DFT results

With MS2, we obtain for Li3YSc2S3Te3 (P31m, trigonal) an alloy formation enthalpy from the P3m1 parent compounds LiYSTe and LiScSTe of 4.662 meV/atom.